DFT-r2SCAN predicts that Nb5Si3 [P63/mcm, No. 193] (remark: has imaginary modes) has a most negative vibrational frequency of the lattice of -50 1/cm and a frequency of the highest phonon mode of 437 1/cm.
DFT-r2SCAN gives calcium ferrite-type Al2CaO4 [Pnma, No. 62] (at a temperature of 300 K) a phonon frequency at which cumulative κ_lat reaches 50% of the total of 152 1/cm and a phonon frequency at which cumulative κ_lat reaches 90% of the total of 345 1/cm.
DFT-r2SCAN predicts that ordered CuIn0.5Ga0.5Se2 [I-42m, No. 121] (remark: may be too low, without LO-TO splitting) has a frequency of the highest phonon mode of 263 1/cm.
r2SCAN + SOC predicts that positive charge carriers (holes) in Bi2Pd2HfMg [I-42d, No. 122] (remark: The undoped crystal's own electrons and holes change the coefficient by 10 μV/K or more up to 10¹⁹ per cm³ at 300 K, up to 10²⁰ at 600 K and up to 10²⁰ at 900 K, and the second set's often at heavier doping and lower temperature too. Those values hang on the overlap, and on giving electrons and holes the same relaxation time. HSE06 gives these bands no gap) has a Seebeck coefficient at 600 K and a carrier concentration of 1e+18 cm⁻³ of 31 uV/K, a Seebeck coefficient at 600 K and a carrier concentration of 1e+19 cm⁻³ of 45 uV/K, a Seebeck coefficient at 600 K and a carrier concentration of 1e+20 cm⁻³ of 111 uV/K and a Seebeck coefficient at 600 K and a carrier concentration of 1e+21 cm⁻³ of 65 uV/K.
DFT-r2SCAN predicts that ZrCs2F6 [P-3m1, No. 164] has an averaged Cs self-IFC of 33 N/m, an averaged Zr self-IFC of 475 N/m and an averaged F self-IFC of 101 N/m.
DFT-r2SCAN predicts that the Sr 3d core level of Sr2MoO4 [Immm] (reference: strontium, in space group 225) has an EB referred to the Fermi level of 133.33 eV, a binding energy shift ΔEB of -0.87 eV, a core-level binding energy shift due to initial-state effects of -1.81 eV and a core-level shift due to final-state effects of 0.94 eV.
DFT-r2SCAN predicts that CdBeSi2P4 [I-4, No. 82] has a highest longitudinal piezoelectric constant e of 0.07 C/m2, a maximum longitudinal piezoelectric strain coefficient of 0.5 pC/N, a max. shear d coefficient of 1.4 pC/N, an absolute hydrostatic piezoelectric constant dh of 0.0 pC/N, a maximum g33 over all directions of 5.3 mV m/N and a highest electromechanical coupling constant K² (thickness mode) of 0.0 %.
DFT-r2SCAN predicts that MnLa2BaS5 [I4/mcm, No. 140] has a Ba root mean square displacement (1D RMSD) at 0 K of 0.044 angstrom, a La root mean square displacement (1D RMSD) at 0 K of 0.037 angstrom, a Mn root mean square displacement (1D RMSD) at 0 K of 0.046 angstrom and a S root mean square displacement (1D RMSD) at 0 K of 0.057 angstrom.